Simulation summary

Q: What does optB88-vdW//rev-vdW-DF2 give for SiHCl3* on Rh(211) (remark: the same calculation in rev-vdW-DF2 missed its lab check; some starts fell apart, so it may be short-lived)?
A: The E_ads (negative if bound) is -0.97 eV and the formation energy referenced to gas-phase HCl, SiH4 and H2 is -3.46 eV.

Q: What does HSE06-D3//r²SCAN+rVV10 give for MoO2Cl2/monolayer WSe2, freestanding (molecular adsorption, coverage 0.66 nm⁻²) (remark: not checked against measurements)?
A: The adsorption energy E_ads (negative = exothermic) is -0.78 eV.

Q: What does vdW-DF2 give for SiH3(NMe2) adsorbed on θ-TaN(0001), with a full layer of NH in the places of the next N (molecular adsorption, coverage 1.12 nm⁻²) (remark: not checked against measurements; an idealized termination)?
A: The adsorption energy E_ads (negative = exothermic) is -0.47 eV.

Task: estimate the rev-vdW-DF2//r²SCAN+rVV10 result for WF6 on fully dehydroxylated α-quartz SiO2(0001), closed by siloxane bridges (molecular adsorption, coverage 0.70 nm⁻²) (remark: not checked against measurements).
Answer: adsorption energy E_ads (negative = exothermic) -0.21 eV

Q: What does vdW-DF2 give for Mo(C6H6)2 adsorbed on W(110), with half a layer of O in threefold hollows (2×1) (coverage 0.88 per nm², intact) (remark: not checked against measurements)?
A: The adsorption energy E_ads (negative = exothermic) is -1.10 eV.

Task: estimate the r²SCAN+rVV10 result for AlMe3 adsorbed on bare β-Si3N4(0001) (molecular adsorption, coverage 0.67 nm⁻²) (remark: not checked against measurements; counts from the monomer, though the vapour can be largely dimers; the surface is metastable, as it has a lower form; at best metastable, as a reacted form is lower in r2SCAN+rVV10).
Answer: adsorption energy E_ads (negative = exothermic) -2.98 eV

Q: What does rev-vdW-DF2 give for Fe(CO)5 adsorbed on the clean Cu(111) surface (molecular adsorption, coverage 1.14 nm⁻²) (remark: the same calculation in r2SCAN+rVV10 missed its lab check; at best metastable, as a reacted form is lower in r2SCAN+rVV10)?
A: The adsorption energy E_ads (negative = exothermic) is -0.36 eV.

Task: estimate the r²SCAN+rVV10//rev-vdW-DF2 result for Mo(N(CH3)2)4 adsorbed on Mo(321) (remark: the same calculation in rev-vdW-DF2 missed its lab check; some starts fell apart, so it may be short-lived).
Answer: E_ads (negative if bound) -4.80 eV and ΔE_f [Mo(s), CH4(g), NH3(g), H2(g) reference] 5.44 eV

Q: What does r²SCAN+rVV10 give for CH3 adsorbed on bare Ge(100), with buckled dimers (p(2×2)) (coverage 0.78 per nm², intact) (remark: this method missed its lab check)?
A: The adsorption energy E_ads (negative = exothermic) is -2.44 eV.

Task: estimate the optB88-vdW//rev-vdW-DF2 result for Al(CH3CH(CH2)CH3)2F(ads) on Al3Ta(110) (Al termination) (remark: the same calculation in rev-vdW-DF2 missed its lab check).
Answer: E_ads (negative if bound) -1.97 eV and ΔE_f [Al(s), CH4(g), HF(g), H2(g) reference] 1.57 eV

Task: estimate the vdW-DF2 result for atomic F adsorbed on Pt(111), with a quarter layer of O in fcc hollows (2×2) (coverage 0.94 per nm²) (remark: not checked against measurements).
Answer: adsorption energy E_ads (negative = exothermic) -2.90 eV and adsorption energy with respect to 1/2 F2(g) -1.99 eV

Task: estimate the RPBE//rev-vdW-DF2 result for MoCl4 adsorbed on Si-terminated Mo5Si3(110) (remark: the same calculation in rev-vdW-DF2 missed its lab check; a bond is so stretched that an adsorbate may be little more than its pieces; some starts fell apart, so it may be short-lived).
Answer: E_ads (negative if bound) -1.77 eV and energy of formation from Mo(s), HCl(g) and H2(g) -2.46 eV

Task: estimate the vdW-DF2 result for BCl3 on NH-covered TiN(111) (θ = 1 ML NH, next-layer N sites) (molecular adsorption, coverage 1.08 nm⁻²) (remark: not checked against measurements; an idealized termination).
Answer: adsorption energy E_ads (negative = exothermic) -0.44 eV

Q: What does RPBE-D3//r²SCAN+rVV10 give for Te(SiMe3)2 adsorbed on hydroxylated α-Al2O3(0001), with 15.3 bridging OH per nm² (molecular adsorption, coverage 0.73 nm⁻²) (remark: not checked against measurements)?
A: The adsorption energy E_ads (negative = exothermic) is -1.00 eV.

Q: What does r²SCAN+rVV10 give for AlMe2Cl adsorbed on fluorinated anatase TiO2(001), with 4.7 terminal F per nm² (molecular adsorption, coverage 0.78 nm⁻²) (remark: not checked against measurements; the real surface's reconstruction is left out; counts from the monomer, though the vapour can be largely dimers)?
A: The adsorption energy E_ads (negative = exothermic) is -1.66 eV.

Task: estimate the RPBE-D3//r²SCAN+rVV10 result for SiH4 on GaN(0001) with F:top-Ga = 3:4 (molecular adsorption, coverage 0.95 nm⁻²) (remark: not checked against measurements; the slab has an unscreened polarization field; at best metastable, as a reacted form is lower in r2SCAN+rVV10; a bond of the surface opens).
Answer: adsorption energy E_ads (negative = exothermic) -0.59 eV

Q: What does rev-vdW-DF2 give for CO2 on Ni/Si-terminated NiSi(111) (remark: this method missed its lab check)?
A: The E_ads (negative if bound) is -0.89 eV and the formation energy referenced to gas-phase H2O, CH4 and H2 is 1.09 eV.

Q: What does ωB97M-V//r²SCAN+rVV10 give for SiH3(NMe2) adsorbed on Si0.5Ge0.5(100), with OH on each dimer's Si and H on its Ge, on alternate sides of the row (coverage 0.82 per nm², intact) (remark: not checked against measurements; one random arrangement of the alloy)?
A: The adsorption energy E_ads (negative = exothermic) is -0.69 eV.

Task: estimate the rev-vdW-DF2 result for the TiCl3 adsorbate on the silicon-terminated (111) face of C54-structured TiSi2 already covered by 13.2 additional silicon atoms per square nanometer (1.36 nm² surface supercell) (remark: this method missed its lab check on clean surfaces; the search may have missed a lower arrangement of the layer).
Answer: E_ads (negative if bound) -2.17 eV and change in E_ads with respect to the pristine surface (positive = less strongly bound) -0.22 eV

Task: estimate the rev-vdW-DF2//r²SCAN+rVV10 result for acetylacetone (enol) adsorbed on hydroxylated monoclinic HfO2(-111), with 2.3 terminal OH, 2.3 bridging OH and 2.3 H2O per nm² (molecular adsorption, coverage 0.76 nm⁻²) (remark: not checked against measurements; at best metastable, as a reacted form is lower in r2SCAN+rVV10).
Answer: adsorption energy E_ads (negative = exothermic) -1.01 eV

Q: What does optB88-vdW//rev-vdW-DF2 give for AlI3 on Al/Ni-terminated NiAl(110) (remark: the same calculation in rev-vdW-DF2 missed its lab check)?
A: The E_ads (negative if bound) is -2.06 eV and the energy of formation from Al(s), HI(g) and H2(g) is -5.01 eV.

Q: What does rev-vdW-DF2 give for trifluoroacetylacetone (enol) adsorbed on Ru(0001), with a quarter layer of O in hcp hollows (2×2) (molecular adsorption, coverage 0.99 nm⁻²) (remark: not checked against measurements)?
A: The adsorption energy E_ads (negative = exothermic) is -1.13 eV.

Task: estimate the rev-vdW-DF2 result for atomic Br adsorbed on Si-terminated tetragonal MoSi2(112) (remark: this method missed its lab check).
Answer: E_ads (negative if bound) -3.25 eV and formation energy referenced to gas-phase HBr and H2 -1.56 eV

Q: What does r²SCAN+rVV10//rev-vdW-DF2 give for SiF4* on Ir(111) (remark: the same calculation in rev-vdW-DF2 missed its lab check)?
A: The E_ads (negative if bound) is -0.34 eV and the formation energy referenced to gas-phase HF, SiH4 and H2 is -5.87 eV.